First-principles data

In_Sn in a puckered SnS single layer without substrate / r²SCAN+rVV10 (remark: a lower bound, as the guest's own compounds aren't counted; not checked against measurements) / formation energy when neutral (Sn-rich, with In from solid In) 0.39 eV / formation energy when neutral (S-rich, with In from solid In) -0.38 eV
S-site NH substitutional in a freestanding trigonal-prismatic (2H) MoS2 monolayer / r²SCAN+rVV10 (remark: a lower bound, as the guest's own compounds aren't counted; not checked against measurements) / formation energy when neutral (Mo-rich, with N from N2 gas and H from H2 gas) -1.31 eV / formation energy when neutral (S-rich, with N from N2 gas and H from H2 gas) 0.08 eV
substitutional C on the Te site in freestanding 2H-WTe2 monolayer / HSE06 (remark: a lower bound, as the guest's own compounds aren't counted; not checked against measurements) / formation energy when neutral (W-rich, with C from graphite) 2.21 eV / formation energy when neutral (Te-rich, with C from graphite) 2.40 eV
an adatom of Al on free-standing monolayer 2H-WSe2 / rev-vdW-DF2 (remark: not checked against measurements) / formation energy when neutral (from fcc Al) 2.25 eV
Zn_Ge in a puckered GeS single layer without substrate / rev-vdW-DF2 (remark: not checked against measurements) / formation energy when neutral (from hcp Zn and diamond-structure Ge) -0.38 eV
substitutional O on the B site (O_B) in freestanding monolayer h-BN / rev-vdW-DF2 (remark: the same atoms are lower as another defect; depends on the cell's size; not checked against measurements) / formation energy when neutral (from O2 gas and α-B) 7.44 eV
titanium adatom on free-standing single-layer 1T-PtSe2 / r²SCAN+rVV10 (remark: the same atoms are lower as another defect; not checked against measurements) / formation energy when neutral (from hcp Ti) -0.13 eV
phosphorus-for-sulfur substitution paired with a neighbouring sulfur vacancy within the same sulfur sublayer of free-standing 1L 2H-WS2 / HSE06 (remark: a lower bound, as the guest's own compounds aren't counted; not checked against measurements) / formation energy when neutral (W-rich, with P from black P) 2.38 eV / formation energy when neutral (S-rich, with P from black P) 5.12 eV
Cd on Sn's site in free-standing monolayer 1T-SnS2 / HSE06 (remark: not checked against measurements) / formation energy when neutral (from hcp Cd and α-Sn) 1.77 eV
V_Mo in free-standing monolayer 2H-MoTe2 / rev-vdW-DF2 (remark: not checked against measurements) / formation energy when neutral (from bcc Mo) 3.82 eV / formation energy when neutral (Mo-rich) 3.82 eV / formation energy when neutral (Te-rich) 3.29 eV
nitrogen atom replacing sulfur in a free-standing 1T-PtS2 monolayer / rev-vdW-DF2 (remark: not checked against measurements) / formation energy when neutral (from N2 gas and α-S) 2.98 eV
P on As's site in free-standing monolayer arsenene (buckled honeycomb) / r²SCAN+rVV10 (remark: not checked against measurements) / formation energy when neutral (from black P and solid As) 0.11 eV / formation energy when neutral (with As from the monolayer itself and the rest from the elements) 0.20 eV